We ran r2SCAN+rVV10 on perovskite-phase BaTiO₃ with 1 scandium and 1 tantalum co-substituted for titanium in every 8 formula units (lowest in energy of the arrangements tried, relaxed to σ_ij = 0, Cm space group) (remark: not checked against measurements) and found that its mean barium–ligand distance is 2.850 Å, its shortest bond distance involving barium is 2.767 Å, its effective coordination number of Ba is 11.9, its maximum Ba displacement from the ideal position is 0.13 Å, its mean titanium–ligand distance is 1.945 Å and its shortest bond distance involving titanium is 1.825 Å.
When the perovskite polymorph of BaTiO₃ ((111) film, 0% epitaxial strain, Cm phase) is calculated with r2SCAN+rVV10 (remark: not checked against measurements; functionals give different space groups), the mean barium–ligand distance is 2.829 Å, the shortest bond distance involving barium is 2.770 Å, the effective coordination number of Ba is 11.9, the maximum Ba displacement from the ideal position is 0.10 Å, the mean titanium–ligand distance is 1.953 Å and the shortest bond distance involving titanium is 1.875 Å.
When BaTiO₃ perovskite with 2 Ta on Ti sites and 1 barium vacancy per 8 f.u. (lowest in energy of the arrangements tried, relaxed to σ_ij = 0, Cm space group) is calculated with r2SCAN+rVV10 (remark: not checked against measurements), the mean barium–ligand distance is 2.823 Å, the shortest bond distance involving barium is 2.720 Å, the effective coordination number of Ba is 11.9, the maximum Ba displacement from the ideal position is 0.12 Å, the mean tantalum–ligand distance is 1.995 Å and the shortest bond distance involving tantalum is 1.934 Å.
We ran r2SCAN+rVV10 on perovskite SrTiO3 with 3 Ba for Sr in 4 formula units (lowest arrangement found, (001) film clamped to the lattice of SrVO3, space group P4mm) (remark: not checked against measurements; functionals give different forms of the perovskite cell; for one orientation of the dopants) and found that its mean barium–ligand distance is 2.787 Å, its shortest bond distance involving barium is 2.707 Å, its effective coordination number of Ba is 11.2, its maximum Ba displacement from the ideal position is 0.20 Å, its mean strontium–ligand distance is 2.727 Å and its shortest bond distance involving strontium is 2.632 Å.
When SrTiO₃ (perovskite, 4 f.u. cell, 1 Ba in place of Sr) ((001) film at +2% biaxial strain, space group Pmm2) is calculated with r2SCAN+rVV10 (remark: not checked against measurements; functionals give different space groups; for one orientation of the dopants), the mean barium–ligand distance is 2.819 Å, the shortest bond distance involving barium is 2.748 Å, the effective coordination number of Ba is 11.9, the maximum Ba displacement from the ideal position is 0.10 Å, the mean strontium–ligand distance is 2.775 Å and the shortest bond distance involving strontium is 2.645 Å.
We ran r2SCAN+rVV10 on perovskite-structured BaTiO₃ with 1 vacancy on the Ti sublattice and 2 on the O sublattice per 8 f.u. (lowest in energy of the arrangements tried, relaxed to σ_ij = 0, Cm space group) (remark: not checked against measurements) and found that its mean barium–ligand distance is 2.825 Å, its shortest bond distance involving barium is 2.656 Å, its effective coordination number of Ba is 10.8, its maximum Ba displacement from the ideal position is 0.17 Å, its mean titanium–ligand distance is 1.933 Å and its shortest bond distance involving titanium is 1.710 Å.
When the ilmenite polymorph of BaCeO₃ (relaxed to zero stress, R3̄ symmetry) is calculated with r2SCAN+rVV10 (remark: not checked against measurements; the ilmenite-type cell's phonons weren't tested), the mean barium–ligand distance is 2.693 Å, the effective coordination number of Ba is 5.8, the mean cerium–ligand distance is 2.265 Å and the effective coordination number of Ce is 6.